First-principles data

At the DFT (PBE) level, AuAg2Pd in P4/mmm shows a net magnetic moment μ of 0.00 μB per atom.
According to r²SCAN+rVV10, NbC2O4 in P-1 has a net magnetic moment μ of 0.00 μB per atom.
According to r2SCAN meta-GGA, KCaLuCN2F4 in Pnma has a net magnetic moment μ of 0.00 μB per atom.
At the HSE06 hybrid DFT level, CuI in P-3m1 shows a net magnetic moment μ of 0.00 μB per atom.